Computed values

SevenNet-l3i5 (machine-learned potential) predicts that Ba1 O6 Sb1 Sc1 Sr1 (space group No. 8) has a heat of formation of -2.7 eV per atom.
LDA gives Pd2PtIn3 (space group P-3m1) a heat of formation of -0.5 eV per atom.
LDA predicts that As1 Bi4 Ga1 In4 (space group No. 44) has a heat of formation of 0.0 eV per atom.
r²SCAN+D3(BJ)+SOC gives Ag3 La2 Sc1 (space group No. 123) a heat of formation of -0.2 eV per atom.
r²SCAN predicts that As2 Nb5 P3 (space group No. 187) has a heat of formation of -1.0 eV per atom.
LDA predicts that Al1 Cs1 F6 Zn1 (space group No. 149) has a heat of formation of -3.2 eV per atom.
HSE06 gives Li6 S2 Se1 (space group No. 139) a heat of formation of -1.4 eV per atom.
r²SCAN-L gives Ta2Ni2Sn (space group Cmmm) a heat of formation of -0.1 eV per atom.
GGA-PBEsol predicts that Al1 Bi3 Ga3 In1 Sb2 (space group No. 1) has a heat of formation of 0.0 eV per atom.
In the lab, Na2 O1 (Fm-3m) shows a formation enthalpy of -414.22 kJ/mol (298.15 K). r²SCAN gives Na2 O1 (space group No. 62) a heat of formation of -1.3 eV per atom.
r²SCAN gives Sr3SnSe4 (space group Cmmm) a heat of formation of -1.9 eV per atom.
LDA gives Ag1 La2 Y1 (space group No. 99) a heat of formation of -0.1 eV per atom.
GGA-PBEsol gives ReMn2Ga (space group Fm-3m) a heat of formation of -0.1 eV per atom.
LDA predicts that Ag2 Ge1 Mg1 S4 (space group No. 111) has a heat of formation of -0.6 eV per atom.
SOGGA predicts that Ge3 Pb1 Si1 (space group No. 44) has a heat of formation of 0.2 eV per atom.
As measured, VP (P63/mmc) has a formation enthalpy of -255.2 kJ/mol (298 K). r²SCAN+rVV10 gives VP (space group P-6m2) a heat of formation of -0.9 eV per atom.
SCAN+rVV10 predicts that Ga2 S1 Se1 (space group No. 160) (remark: doubtful: it relaxed to a cell whose proportions differ from the given one's by over 8%) has a heat of formation of -0.4 eV per atom.
PET-OMat-S (machine-learned potential) gives B2 Eu1 Ir3 (space group No. 191) a heat of formation of -0.6 eV per atom.
optB88-vdW predicts that C1 Ga1 Hf1 Ta1 (space group No. 164) (remark: doubtful: it includes the strain energy of another functional's geometry) has a heat of formation of -0.7 eV per atom.
HSE06 predicts that Ca2 Rh3 (space group No. 71) (remark: doubtful: it includes the strain energy of another functional's geometry) has a heat of formation of -0.4 eV per atom.
HSE06 gives InAlS3 (space group R32) (remark: doubtful: it includes the strain energy of another functional's geometry) a heat of formation of -0.9 eV per atom.
r²SCAN+rVV10 gives SrBiO3 (space group R-3) (remark: doubtful: it includes the strain energy of another functional's geometry) a heat of formation of -2.1 eV per atom.
r²SCAN+D3(BJ)-ATM gives PdCu5 (space group P-62m) a heat of formation of 0.0 eV per atom.
GGA-PBEsol gives Al1 In3 P4 (space group No. 115) a heat of formation of -0.3 eV per atom.